Calculated properties

| Compound | Symmetry | System | Functional | Result |
|---|---|---|---|---|
| ReSbO6 | R-3 | - | hybrid DFT (HSE06) | calculated minimum direct energy gap 3.47 eV |
| Rb2ZrO2S | Cmcm | - | DFT (r2SCAN) | net spin moment 0.00 μB/atom |
| NiRh2Te6 | P-31m | (0001) slab | RPBE | RPBE adsorption energy of CH3 1.19 eV |
| LaNi2ThN4 | I-42m | - | DFT (r2SCAN) | net spin moment 0.13 μB/atom |
| NaAl(CO3)2 | R-3 | - | DFT (r2SCAN) | density 2.91 g/cm3; energy relative to competing phases -79 meV/atom; cohesive energy 5.78 eV/atom |
| BaLaAl4 | F-43m | - | DFT (r2SCAN) | density 4.48 g/cm3; energy relative to competing phases 56 meV/atom; cohesive energy 3.75 eV/atom; N(EF) 0.45 per eV per atom |
| NaInI2 | R-3m | - | r2SCAN+rVV10 | formation energy -0.95 eV/atom |
| Y10Mg11Ga12O44 | P-1 | - | DFT (r2SCAN) | net spin moment 0.00 μB/atom |